Computed values

crystal  space group  theory  result
CsTe2F9  P-1  r2SCAN+rVV10  average Bader volume per Cs atom 34.2 Å³; average Bader volume per Te atom 16.0 Å³; average Bader volume per F atom 15.3 Å³
CdFr$_2$Te$_2$  Ibam  r2SCAN+rVV10  average Bader volume per Fr atom 47.8 Å³; average Bader volume per Cd atom 22.1 Å³; average Bader volume per Te atom 55.1 Å³
AuBa$_6$O$_2$  C2/c  r2SCAN+rVV10  average Bader volume per Ba atom 49.7 Å³; average Bader volume per Au atom 56.1 Å³; average Bader volume per O atom 20.2 Å³
Nb$_8$La$_3$O$_{24}$  C2/m  DFT-r2SCAN  average Bader volume per La atom 16.9 Å³; average Bader volume per Nb atom 9.2 Å³; average Bader volume per O atom 14.6 Å³